Calculated properties

Crystal & Space group & System & Method & Remark & ΔE$_{B}$(O 1s) relative to the perfect crystal [eV] \\
\hline
wurtzite ZnO & P63mc & S on O's site next to a vacancy of O, charge +2, atom: O with 4 Zn at 1.90 to 2.07 Å, 3.2 Å from the defect & PBEsol ΔSCF on r2SCAN geometries & such values missed their lab check & 0.90 \\